DFT results

According to HSE06 on r2SCAN geometries, an O atom (neighbours Ga at 1.86 Å (which has 3 O), Zn at 1.88 Å (3 O), Zn at 2.01 Å (4 O), In at 2.60 Å (6 O); 2.75 Å from the defect) at an O vacancy (charge +1; the missing O was bonded to 1 In, 1 Ga and 1 Zn; nearest metals Zn at 1.7 Å, Ga at 1.9 Å, In at 2.7 Å, Zn at 3.3 Å and Zn at 3.3 Å) in a-In–Ga–Zn–O with cation ratio In:Ga:Zn = 5:1:6 (remark: not checked against measurements; a learned potential made the glass; it may ionize in a larger cell; this form is never the stable one in HSE06) has a one-third of the trace of the ¹⁷O hyperfine tensor of -40.3 MHz, a ¹⁷O hyperfine principal value (smallest in magnitude) of -30.2 MHz, a ¹⁷O hyperfine principal value (intermediate in magnitude) of -30.6 MHz and a ¹⁷O hyperfine principal value (largest in magnitude) of -60.1 MHz.
According to r2SCAN ΔSCF on r2SCAN+rVV10 geometries, an S atom (in FS; bonded to F, and to Si and Co of the surface) of reacted SF4 (split into FS (on Co and Si) and 3 × F (on Si)) on pristine CoSi<sub>2</sub>(111) terminated by a complete Si–Co–Si triple layer (adsorption density 0.91 nm⁻²) (remark: its lab check passed, but had no case like this; other products may be lower) has a binding energy of the S 2p3/2 photoemission line (zero at the Fermi level, calibrated using one measured line) of 163.14 eV.